With r2SCAN, we obtain for HoB12 (Fm-3m, cubic) a nearest neighbours (B–B) of 1.71 Å and a nearest neighbours (Ho–B) of 2.78 Å.
With r2SCAN, we obtain for Sr6Ca2La (P-1, triclinic) a nearest neighbours (Ca–La) of 4.04 Å, a nearest neighbours (Sr–Sr) of 4.04 Å, a nearest neighbours (Sr–Ca) of 4.05 Å and a nearest neighbours (Sr–La) of 4.05 Å.
With r2SCAN+rVV10, we obtain for NaIrCl6 (C2/c, monoclinic) a nearest neighbours (Ir–Cl) of 2.27 Å and a nearest neighbours (Na–Cl) of 2.83 Å.
With r2SCAN, we obtain for ThPaNi2As2 (P-3m1, trigonal) a nearest neighbours (Ni–As) of 2.34 Å, a nearest neighbours (Pa–Ni) of 2.89 Å and a nearest neighbours (Th–As) of 3.07 Å.
With r2SCAN, we obtain for YRh2Ga3 (P6/mmm, hexagonal) a nearest neighbours (Rh–Ga) of 2.56 Å and a nearest neighbours (Y–Rh) of 3.09 Å.
Calculations on Na2DyYS4 (P2/m, monoclinic) with r2SCAN yield a nearest neighbours (Dy–S) of 2.74 Å, a nearest neighbours (Y–S) of 2.75 Å and a nearest neighbours (Na–S) of 2.91 Å.
With r2SCAN+rVV10, we obtain for Hg2SiO4 (Fddd) a nearest neighbours (Si–O) of 1.64 Å and a nearest neighbours (Hg–O) of 2.05 Å.
Calculations on PrCo3Ga2 (P6/mmm) with r2SCAN yield a nearest neighbours (Co–Co) of 2.47 Å, a nearest neighbours (Co–Ga) of 2.48 Å and a nearest neighbours (Pr–Co) of 2.84 Å.
With r2SCAN, we obtain for Sr17Ge6N14 (P-1, triclinic) a nearest neighbours (Ge–N) of 1.79 Å, a nearest neighbours (Sr–N) of 2.43 Å and a nearest neighbours (Sr–Ge) of 3.13 Å.
Calculations on Fe4Rh5Ir4 (I4/m, tetragonal) with r2SCAN yield a nearest neighbours (Fe–Rh) of 2.59 Å and a nearest neighbours (Rh–Ir) of 2.65 Å.
With r2SCAN, we obtain for TiTaAl (P63/mmc, hexagonal) a nearest neighbours (Ti–Al) of 2.65 Å and a nearest neighbours (Ta–Ta) of 2.73 Å.
With r2SCAN, we obtain for Ni2Pt3Au (P4/mmm, tetragonal) a nearest neighbours (Ni–Pt) of 2.58 Å and a nearest neighbours (Au–Au) of 2.76 Å.
With r2SCAN, we obtain for Sc3Mg2Al (P-3m1, trigonal) a nearest neighbours (Sc–Al) of 3.02 Å and a nearest neighbours (Sc–Mg) of 3.02 Å.
Calculations on AuSnTe (P213, cubic) with r2SCAN+rVV10 yield a nearest neighbours (Au–Sn) of 2.76 Å and a nearest neighbours (Au–Te) of 2.86 Å.
Calculations on Ba2US6 (P42/nmc) with r2SCAN+rVV10 yield a nearest neighbours (S–S) of 2.08 Å, a nearest neighbours (U–S) of 2.75 Å and a nearest neighbours (Ba–S) of 3.24 Å.
Calculations on ordered Hf0.125Zr0.75Ti0.125 (Amm2, orthorhombic) with r2SCAN yield a nearest neighbours (Zr–Ti) of 3.12 Å, a nearest neighbours (Hf–Zr) of 3.13 Å and a nearest neighbours (Zr–Zr) of 3.14 Å.
Calculations on ordered Ga0.6Al0.4 (P-1, triclinic) with r2SCAN yield a nearest neighbours (Ga–Ga) of 2.70 Å and a nearest neighbours (Ga–Al) of 2.77 Å.
Calculations on CaPd4Au8 (I4/mmm, tetragonal) with r2SCAN yield a nearest neighbours (Pd–Au) of 2.70 Å and a nearest neighbours (Ca–Au) of 3.10 Å.
With r2SCAN, we obtain for CuAl (Pm-3m, cubic) a nearest neighbours (Cu–Al) of 2.56 Å.
Calculations on Mn8Ge2B3 (Pmmn, orthorhombic) with r2SCAN yield a nearest neighbours (B–B) of 1.81 Å, a nearest neighbours (Mn–B) of 2.14 Å and a nearest neighbours (Mn–Ge) of 2.54 Å.
With r2SCAN, we obtain for BaIrO3 (Cmcm, orthorhombic) a nearest neighbours (Ir–O) of 2.00 Å and a nearest neighbours (Ba–O) of 2.68 Å.
With r2SCAN, we obtain for HoBe3As3 (R-3, rhombohedral) a nearest neighbours (Be–As) of 2.29 Å and a nearest neighbours (Ho–As) of 2.84 Å.
With r2SCAN, we obtain for ZrTi2In4 (I4/mmm, tetragonal) a nearest neighbours (In–In) of 2.87 Å, a nearest neighbours (Ti–Ti) of 2.89 Å and a nearest neighbours (Zr–In) of 2.99 Å.
Calculations on BaSr2Ca10 (Fmmm, orthorhombic) with r2SCAN yield a nearest neighbours (Ca–Ca) of 3.72 Å, a nearest neighbours (Sr–Sr) of 3.73 Å and a nearest neighbours (Ba–Ca) of 4.70 Å.